With DFT-PBEsol, we obtain for rhombohedral Co2NiAl4(11-20) surface [R3m] (4.1-Å-thick slab) (remark: doubtful) a spin polarization near the Fermi level of -31.88 %. With rev-vdW-DF2, we obtain for a Fe substitutional in Pt (substituted fraction x = 1/27) a spin polarization near the Fermi level of -4.51 % and a largest local magnetic moment (spin contribution) of 3.264 μ_B. Calculations on substitutional Te on the Se site in tetragonal FeRhSe2 [P-4m2] (Te doping level: 12.5%) with rVV10 yield a spin polarization near the Fermi level of 0.07 %. Calculations on substitutional Pd on the Co site in tetragonal Co2ZnGe [P4/mmm] (substituted fraction x = 1/16) with BEEF-vdW yield a spin polarization near the Fermi level of 11.30 %, a net spin magnetisation per cell of 3.595 μ_B and a largest local magnetic moment (spin contribution) of 0.415 μ_B. With hybrid DFT (HSE06), we obtain for substitutional Fe on the Ru site in tetragonal Mo2RuAl5 [P4/mmm] (substituted fraction x = 1/4) a spin polarization near the Fermi level of -4.92 % and a largest local magnetic moment (spin contribution) of 2.930 μ_B. Calculations on a (001) film of MgRuO4 (about 10 Å thick (on the ordered crystal's own axes), with S for the outermost O) with DFT-PBEsol yield a spin polarization near the Fermi level of 9.57 % and a largest local magnetic moment (spin contribution) of 1.057 μ_B. Calculations on a slab model of the (001) surface of CoNi2 (with a thickness of about 10 Å) with AM05 (remark: doubtful) yield a spin polarization near the Fermi level of -73.66 %. With DFT-PBEsol, we obtain for cubic Ni7Si [Fm-3m] (remark: doubtful: the average over energy may be far from the value at the Fermi level itself, and can even change the other way) a spin polarization near the Fermi level of -33.04 %.